DFT results

| Crystal | System | Method | Remark | Result |
|---|---|---|---|---|
| near-interface V_O at Si(001)/SiO2, interface model 3 | 1.8 Å into the amorphous SiO2 from interface 1, at a site bonded to 2 Si | HSE06 | one site in one model | net spin magnetic moment in charge state 0 0.00 μB; shortest distance between Si atoms on opposite sides of the vacancy, charge state 0 2.37 Å |
| W on Si's site near the interface of pseudomorphic Si0.75Ge0.25 on Si(001) | 2.1 Å into the Si0.75Ge0.25 from interface 1, at a site bonded to 4 Si | HSE06 | one site in one model | net spin magnetic moment in charge state -1 1 μB; length of the shortest bond formed by the W atom, with Si, charge state -1 2.405 Å; net atomic charge on the W atom from IAO population analysis, charge state -1 0.19 e; maximum Hirshfeld spin moment on a single atom (W), charge state -1 0.81 μB |